| Compound | System | Method | Remark | Thermodynamic charge transition level ε(-1/-3) referenced to the GaN valence band maximum [eV] |
|---|---|---|---|---|
| near-interface Ga vacancy, HfO$_2$ on (0001) GaN | GaN side of interface 1, the Ga-face (0001) of GaN facing HfO$_2$, 6.1 Å in, 4 N neighbours | r²SCAN | one site in one model; not converged with the cell's size; the same calculation in HSE06 missed its lab check | 1.27 |